Computed values

Compound; Space group; Case; Method; Nearest-neighbor distance of He at the dislocation core [Å]; Löwdin Q(He), core site [e]; Distance r from the core center, most stable site [Å]; Percentage excess in Voronoi volume at its preferred site in the pristine core [%]
Cu; #225; He interstitial at the 1/2⟨110⟩ edge dislocation, slip vector 1/2⟨110⟩ on (111), line sense along ⟨112⟩, one defect per 8.7 Å of dislocation length; PBEsol; 1.82; 0.06; 3.6; 3.8